Computed values

Compound  Space group  System  Method  Remark  Result
wurtzite AlN  P63mc  Mn on Al's site, charge +1, spin 3/2, about Cs symmetry  r2SCAN on HSE06 geometries  -  net spin on all the Al atoms 0.10 electrons; net spin on all the Mn atoms 2.84 electrons; net spin on all the N atoms 0.05 electrons
Zn_Ta defect at a depth of 0.6 Å in N-terminated ε-TaN(10-11)  -  -  rev-vdW-DF2  this method missed its lab check on pure metals  substitution energy (Zn taken from solid Zn, Ta returned to solid Ta) 1.73 eV; segregation energy (from the like site 3.7 Å deep, negative if this site is favored) -2.24 eV
rhombohedral Bi2Te3  R-3m  Ag_i defect, with the pure elements as reservoirs  HSE06  a lower state may be missing; not checked against measurements  formation energy with Fermi level in mid gap 0.17 eV; most stable charge with Fermi level in mid gap 1 e; formation energy with Fermi level at valence band top (charge +1) -0.26 eV
amorphous multicomponent oxide with In, Ga and Zn cations in a mole ratio of 10:1:1  -  Ga atom (bonded to 5 O; 3.65 Å from the defect) at interstitial H (charge -1; as H on metal; nearest metals In at 1.7 Å, In at 2.0 Å, In at 3.1 Å, In at 3.5 Å and Ga at 3.7 Å)  HSE06 on r2SCAN geometries  such values missed their lab check; a learned potential made the glass; usually not the lowest form at this charge  quadrupole coupling C_Q of ⁷¹Ga 21.5 MHz